Simulation summary

TiO₂ in the rutile structure with 4 Ta in place of Ti and 1 vacant Ti site for every 12 formula units, lowest-energy config. found, stress = 0, SG Pm, ideal rutile axes a ≤ b; PBEsol on r²SCAN+rVV10 geometries (remark: not checked against measurements; the rutile cell can't hold a distortion that may lower it); average BEC of Ti along a: 5.76 e; avg. Ti Born effective charge (BEC, bb component): 5.76 e; average Born effective charge of Ti along the c axis: 7.03 e; average BEC of Ta along a: 8.00 e; avg. Ta Born effective charge (BEC, bb component): 8.00 e; average Born effective charge of Ta along the c axis: 6.96 e
rutile TiO2 with 4 F for O and 1 Ti vacancy in 16 formula units, lowest arrangement found, stress-free, space group P1, the ideal rutile cell's axes a ≤ b; PBEsol on r²SCAN+rVV10 geometries (remark: not checked against measurements); average BEC of Ti along a: 5.88 e; avg. Ti Born effective charge (BEC, bb component): 5.95 e; average Born effective charge of Ti along the c axis: 7.11 e; average BEC of O along a: -2.91 e; avg. O Born effective charge (BEC, bb component): -2.94 e; average Born effective charge of O along the c axis: -3.56 e
rutile TiO₂ supercell (16 formula units) containing 1 oxygen vacancy and 2 Y substituting for Ti, most stable of the configurations tested, unstressed P1 structure, axes as in ideal rutile with a ≤ b; PBEsol on r²SCAN+rVV10 geometries (remark: not checked against measurements; the rutile cell is partly reconstructed; the rutile cell can't hold a distortion that may lower it); average BEC of Ti along a: 5.63 e; avg. Ti Born effective charge (BEC, bb component): 5.58 e; average Born effective charge of Ti along the c axis: 6.64 e; average BEC of Y along a: 4.10 e; avg. Y Born effective charge (BEC, bb component): 4.13 e; average Born effective charge of Y along the c axis: 4.83 e
TiO₂ (rutile), (101) film strained 25% of the way to the lattice of MoO2, space group P1, the ideal rutile cell's axes; PBEsol on r²SCAN+rVV10 geometries (remark: not checked against measurements; its symmetry isn't settled); average BEC of Ti along a: 6.05 e; avg. Ti Born effective charge (BEC, bb component): 6.17 e; average Born effective charge of Ti along the c axis: 7.64 e; average BEC of O along a: -3.03 e; avg. O Born effective charge (BEC, bb component): -3.09 e; average Born effective charge of O along the c axis: -3.82 e